{"compound": "TaNb3S8", "space_group": "C2/m", "method": "r2SCAN+D3(BJ)", "lowest optical phonon at the zone centre (negative if imaginary) [cm⁻¹]": 94.75}
{"compound": "Zn6SeTe5", "space_group": "Pmm2, no. 25", "method": "PET-MAD-S 1.6 (machine-learned potential)", "lowest optical phonon at the zone centre (negative if imaginary) [cm⁻¹]": 38.70, "mean lattice thermal conductivity at 300 K [W/(m K)]": 13.53, "mean lattice thermal conductivity at 300 K with a single isotope of each element [W/(m K)]": 14.02}
{"compound": "PdCo2FeN", "space_group": "P4/mmm, no. 123", "system": "shear strain of +1.12% between the [110] and [001] directions", "method": "r2SCAN", "lowest optical phonon at the zone centre (negative if imaginary) [cm⁻¹]": 155.9}
{"compound": "AuPdTi2La", "space_group": "I4mm, no. 107", "system": "in the unit cell of LaTi2PdRh", "method": "PBEsol", "lowest optical phonon at the zone centre (negative if imaginary) [cm⁻¹]": 89.90}
{"compound": "antiperovskite PbSr3O", "space_group": "Pm-3m, no. 221", "system": "+2% biaxial (110) strain at constant perpendicular cell length", "method": "PET-OMAD-S (machine-learned potential)", "lowest optical phonon at the zone centre (negative if imaginary) [cm⁻¹]": 60.32}
{"compound": "K2TeBr4", "space_group": "I4/mmm, no. 139", "method": "PET-MAD-S 1.6 (machine-learned potential)", "lowest optical phonon at the zone centre (negative if imaginary) [cm⁻¹]": 38.81}
{"compound": "Ag3Cs3Sb2", "space_group": "R-3m, no. 166", "method": "r2SCAN", "lowest optical phonon at the zone centre (negative if imaginary) [cm⁻¹]": 26.25, "mean electronic relative permittivity": 6.476, "long-wavelength refractive index (mean over directions)": 2.545}
{"compound": "Ag3Au", "space_group": "I4/mmm, no. 139", "system": "-3% biaxial (001) strain at constant perpendicular cell length", "method": "PBEsol", "lowest optical phonon at the zone centre (negative if imaginary) [cm⁻¹]": 113.0}